DFT results

amorphous In-Zn mixed oxide with a molar In-to-Zn ratio of 1:3, O atom (bonded to 1 In and 3 Zn at 1.97 to 2.20 Å), pristine structure from quench run 6; HSE06 on r2SCAN geometries (remark: such values missed their lab check; a learned potential made the glass); quadrupole coupling C_Q of ¹⁷O -2.61 MHz
hydrogen-terminated silicon (111) with one Si-H bond per top-layer atom, etch step (*Si)SiI3 + HI(g) → *SiH + SiI4(g) (HI breaking the last Si-Si back bond; once the site has reacted with 2 HI), 1.15 nm² surface cell; HSE06-D3(BJ)//r2SCAN+rVV10 (remark: not checked against measurements; may include the relief of strain in an etched pit; other bonds change too); reaction energy (from the separated reactants to the adsorbed products, before desorption) -0.92 eV
MgO [Fm-3m], Ag on Mg's site, charge +1, spin 1, about Oh symmetry, nucleus: Mg with 6 O at 2.08 to 2.13 Å, 3.01 Å from the atom with the most spin, mean of 12 alike; HSE06 (remark: the isotropic part lacks core polarization); principal ²⁵Mg hyperfine value (smallest in size) 0.34 MHz; principal ²⁵Mg hyperfine value (middle in size) 0.56 MHz; principal ²⁵Mg hyperfine value (largest in size) 0.64 MHz
Si•(O₂Si) dangling bond near the Si(111)/SiO2 boundary, 1.4 Å into the amorphous SiO2 from interface 1, total charge 0, reaction: Si• + NH3 → Si-NH2 + H; HISS (remark: one path at one site in one model; the bonds that change differ from those named; the released atom ends up bonded, not free; only one step of a longer route, starting from an intermediate; not checked against measurements); reverse barrier 0.45 eV